DFT results

Compound; Symmetry; Case; Functional; Remark; Result
Al(CH3CH(CH2)CH3)(hfac) adsorbed on Al-terminated θ-CuAl2(001); -; hfac: hexafluoroacetylacetonate; rev-vdW-DF2; -; "shortest Al-Al bond length at the adsorbate/surface interface 2.67 angstrom; minimum bond length from adsorbed-species oxygen to surface aluminum 1.90 angstrom; minimum bond length from adsorbed-species carbon to surface aluminum 2.23 angstrom; aluminum–carbon bond length in the adsorbate 1.97 angstrom; longest C–C bond in the adsorbed species 1.54 angstrom; length of the longest Al-O bond within the adsorbed species 1.89 angstrom"
[In(C₆H₅O₇)(H₂O)₄] dissolved in water; -; "capped octahedral, singlet, ligand bound by 1 alcohol O and 2 carboxyl O, protonated at carboxyl O; ligand, in any protonation state: citrate"; B3LYP-D4/C-PCM with 12 explicit outer waters; -; "mean bond length from In to the ligand's alcohol O 2.182 Å; mean In–O_carboxyl distance 2.235 angstrom; In–water bond distance (avg.) 2.276 angstrom; H-bond count with outer waters (solute as donor) 8; no. of H-bonds accepted from outer H₂O 7"
non-crystalline Ga₂O₃; -; "O atom (bonded to 3 Ga; 2.98 Å from the defect) at interstitial H (charge +1; as a hydroxyl; nearest metals Ga at 2.5 Å, Ga at 2.6 Å, Ga at 2.9 Å, Ga at 3.0 Å and Ga at 3.3 Å)"; DFT-r2SCAN; "such values missed their lab check; a learned potential made the glass"; "C_Q(¹⁷O) 5.20 MHz; η_Q 0.18"
SiH₃OC(CH₃)(CHC(CH₃)(O)) on the (111) surface of rhodium; -; -; rev-vdW-DF2; "a lower, chelated state may have been missed; some starts fell apart, so it may be short-lived"; "minimum bond length from adsorbed-species carbon to surface rhodium 2.07 angstrom; minimum bond length from adsorbed-species oxygen to surface rhodium 2.05 angstrom; longest C–C bond in the adsorbed species 1.51 angstrom; length of the longest C-O bond within the adsorbed species 1.45 angstrom; oxygen–silicon bond length in the adsorbate 1.70 angstrom; length of the longest Si-H bond within the adsorbed species 1.49 angstrom"
La₂Al₂I; No. 194; r2SCAN structure; DFT-HSE06; without dispersion, so weakly bound layers or chains may lie too far apart; ⟨v_F⟩ 5.96 ×10⁵ m/s
hydroxyl-terminated monoclinic HfO₂(1̄11) with 2.3 terminal and 2.3 bridged OH per nm²; -; "band of the bend of OH bonded to two Hf (the 2nd highest in wavenumber of 5 such; 2 modes per cell) at the reacting site after the step (O)2HfCl2* + H2O → (O)2HfCl(OH)* + HCl (earlier: HfCl4 binds at O-H and loses Cl as HCl, then the grafted group loses Cl as HCl to another O-H), 1.3 nm² cell"; r²SCAN+rVV10; "such values missed their lab check in r2SCAN+rVV10; the product may have lower forms"; "harmonic vibrational frequency of the band's lowest mode 924 cm⁻¹; ν̃_harm of the band's highest-wavenumber component 929 cm⁻¹"
electron-attachment-induced cleavage of vapor-phase SnH₂(NH₂) into neutral SnH(NH₂) and the atomic hydrogen anion; -; -; PBE0-D3(BJ)//ωB97X-D3(BJ); not checked against measurements; thermodynamic threshold energy at 0 K 0.91 eV
the reaction Al(Me-amd)(CH3)* → Al(Me-amd)* + CH3* on Ni(111); -; Me-amd: N,N'-dimethylacetamidinate; r²SCAN+rVV10//rev-vdW-DF2; the same calculation in rev-vdW-DF2 missed its lab check; activation energy from the adsorbed reactant 0.44 eV